{"formula": "Gd-substituted Pbca HfO₂ (antipolar orthorhombic), Gd/(all cations) = 6.25%, compensating O vacancy site fraction = 1.56%", "case": "clamped to the polar phase's (111) plane at +2% biaxial strain, in its own lowest orientation, one quasi-random Hf30Gd2O63 cell", "xc": "HSE06 on r2SCAN+rVV10 geometries", "remark": "not checked against measurements; 4f levels left out", "energy of the highest filled state with respect to the polar Pca2_1 film's, with the anions as the alignment reference [eV]": -0.09, "CBM relative to the polar Pca21 film's CBM, anion-aligned [eV]": 0.56}
{"formula": "La-doped monoclinic ZrO₂ (P21/c) with La on 6.25% of cation sites and charge-compensating vacancies on 1.56% of O sites", "case": "clamped to the polar phase's (111) plane at 0% biaxial strain, in its own lowest orientation, one quasi-random Zr30La2O63 cell", "xc": "HSE06 on r2SCAN+rVV10 geometries", "remark": "not checked against measurements; the monoclinic phase is strongly distorted", "energy of the highest filled state with respect to the polar Pca2_1 film's, with the anions as the alignment reference [eV]": -0.07, "CBM relative to the polar Pca21 film's CBM, anion-aligned [eV]": -0.08}